DFT results

We ran r2SCAN on monoclinic Ta5VN3 (Cm) and found that its average volume per atom is 12.9 Å3/atom.